{"compound": "CaH2S2", "space_group": "P-3m1", "method": "RPA@r2SCAN", "ΔEf [eV atom⁻¹]": -1.1}
{"compound": "InSbSe4", "space_group": "P-1", "method": "BEEF-vdW", "average DOS within approximately ±0.4 eV of the Fermi level [states/eV per atom]": 0.353}
{"compound": "Al3MgBa", "space_group": "I-4m2", "method": "DFT-HSE06", "calculated Eg [eV]": 0.0}
{"compound": "Ba2PbBr3I3", "space_group": "P3", "method": "PET-OMAD-S (machine-learned potential)", "ΔEf [eV atom⁻¹]": -1.7}
{"compound": "Ir12Co2Ni", "space_group": "I4/m", "method": "PET-OMat-S (machine-learned potential)", "polycrystalline shear modulus in the Voigt-Reuss-Hill approximation [GPa]": 177.7, "Hill-averaged Young's modulus [GPa]": 444.0, "C11 [GPa]": 500.4, "C12 [GPa]": 186.8, "C13 [GPa]": 204.0, "C33 [GPa]": 463.9}
{"compound": "β-TeO2", "space_group": "Pbca", "system": "at 8 GPa", "method": "r2SCAN+D3(BJ)", "remark": "doubtful: it relaxed to a cell whose proportions differ from the given one's by over 8%", "average electron effective mass [m₀]": 0.43}
{"compound": "CoFeZr4", "space_group": "I422", "method": "DFT-r2SCAN", "lattice parameter a [angstrom]": 6.257, "cell parameter along the c axis [angstrom]": 5.671, "crystallographic density Dx [g/cc]": 7.175, "average nearest-neighbor distance ⟨dNN⟩ [angstrom]": 2.702}
{"compound": "Ga2Sr2O5", "space_group": "Immm", "method": "MACE-MPA-0 (machine-learned potential)", "mean atomic volume [Å3/atom]": 22}